the reaction Sc(C2H4)I2* → ScI2* + C2H4* on Al/Sc-terminated Al3Sc(111) by harmonic transition-state theory on optB88-vdW//rev-vdW-DF2 (remark: the same calculation in rev-vdW-DF2 missed its lab check on barriers) → log10 of the forward rate constant in s⁻¹ (200 °C) 8.8, log10 of the forward rate constant in s⁻¹ (300 °C) 9.8, log10 of the forward rate constant in s⁻¹ (400 °C) 10.5, log10 of the backward rate constant in s⁻¹ (300 °C, per site at unit coverages) 10.9
gas-phase dissociative ionization e⁻ + GaMe2(NCO) → GaMe(NCO)⁺ + CH3 + 2 e⁻ by PBE0-D3(BJ)//ωB97X-D3(BJ) (remark: not checked against measurements) → thermochemical threshold energy at 0 K 10.05 eV
bare W(110) surface, reaction MoCp2H2 → C10H11Mo* + H* (by C-H scission; MoCp2H2 = bis(cyclopentadienyl)dihydridomolybdenum) at a full inhibitor layer of butanethiol (bound by BuSH → C4H9* + S* + ½ H2; 2.7 per nm²), 1.48 nm² periodic slab model by r2SCAN+rVV10 (remark: the inhibitors move aside, over an unknown barrier) → reacting C-H distance at the transition state 1.40 Å, reacting H-W distance at the transition state 3.78 Å, reacting C-W distance at the transition state 2.42 Å
C₂H₄/H(1 ML, fcc)/Ru(0001), molecularly adsorbed at 0.99 per nm² by r2SCAN+rVV10 → shortest nonbonded distance from adsorbate C to surface Ru 3.75 Å, largest change in C-C bond length on adsorption 0.002 Å, largest change in C-H bond length on adsorption 0.001 Å
N on O's site in amorphous Ga2O3, at an O site originally bonded to Ga at 1.86 Å, Ga at 1.89 Å, Ga at 1.96 Å by hybrid DFT (HSE06) (remark: a learned potential made the glass; not checked against measurements, and a related check on crystals missed; the RPA puts such levels lower in energy; one site in one model) → transition level below conduction band (+1/-1) 1.78 eV
HfZrO4 in P-1, interstitial C, an ordered alloy by r2SCAN with HSE06 band edges (remark: a lower state may be missing; an unsure finite-size correction; the host's gap may be too narrow) → transition level above valence band (+4/+2) 2.13 eV, transition level below conduction band (+4/+2) 3.25 eV
a-SiO₂ with a surface OH coverage of 4.1 per nm², RuO4 adsorbed on a full inhibitor layer of 2,2,6,6-tetramethyl-3,5-heptanedione (enol) (bound by Hthd + OH* → C11H19O2* + H2O; 1.4 per nm²), less one molecule per cell,, 1.45 nm² periodic slab model by transition-state theory on HSE06-D3(BJ)//r2SCAN+rVV10 (remark: not checked against measurements; one patch of a glass that a learned potential made; the slab has a lower form; with estimated vibrations) → Arrhenius activation energy of molecular desorption (250 °C) 0.48 eV, log10 of the rate constant of molecular desorption in s⁻¹ (150 °C) 9.7, log10 of the rate constant of molecular desorption in s⁻¹ (250 °C) 10.8, log10 of the rate constant of molecular desorption in s⁻¹ (350 °C) 11.5
[InF₄(H₂O)₂]⁻ in aqueous solution, S = 0 state in an octahedral environment by B3LYP-D4/C-PCM with no outer waters → shortest bond length from In to F 2.068 Å, longest bond length from In to F 2.074 Å, bond length from In to water 2.324 Å
underdense amorphous InGaZnO₄ of density 4.75 g/cm³, Zn atom (neighbours O at 1.92, 1.97, 2.00 and 2.00 Å; nearest metal Zn at 3.17 Å; 3.14 Å from the defect) at an O vacancy holding one H (charge 0; as H on metal; the missing O was bonded to 2 In and 1 Ga; nearest metals Ga at 1.8 Å, In at 2.0 Å, In at 3.0 Å, Zn at 3.1 Å and In at 3.8 Å) by HSE06 on r2SCAN geometries (remark: not checked against measurements; a learned potential made the glass; the isotropic part lacks core polarization; this form is never the stable one in HSE06) → isotropic ⁶⁷Zn hyperfine coupling 6.7 MHz, principal ⁶⁷Zn hyperfine value (smallest in size) 5.7 MHz, principal ⁶⁷Zn hyperfine value (middle in size) 6.4 MHz, principal ⁶⁷Zn hyperfine value (largest in size) 8.1 MHz
F-covered amorphous HfO₂ (6.7 F atoms/nm²), reaction Hf* + 4 F* + 2 CO(g) → Hf vacancy + HfF4(CO)2(g) at a top Hf atom (originally bonded to 5 F and 1 O), in-plane supercell area: 1.19 nm2 by ωB97M-V//r2SCAN+rVV10 (remark: not checked against measurements; one patch of a glass that a learned potential made; the surface is metastable, as it has a lower form) → overall reaction energy per atom removed 3.93 eV
vacant O site in amorphous In–Ga–Zn oxide (In:Ga:Zn = 3:1:1), simulation cell of 168 atoms, sample ID 7, Fermi level at the conduction band bottom, energies vs. ½O₂ by DFT (r2SCAN) (remark: a learned potential made the glass; not checked against measurements) → formation energy at the most stable site (charge +2) 1.58 eV, formation energy at the most stable site (charge 0) 2.56 eV
CH₂CCHCCH(ads) on Al-terminated CuAl₂(001), θ phase by r2SCAN+rVV10//rev-vdW-DF2 (remark: the same calculation in rev-vdW-DF2 missed its lab check) → adsorption energy (negative if bound) -3.66 eV, formation energy (against CH4(g) and H2(g)) 6.67 eV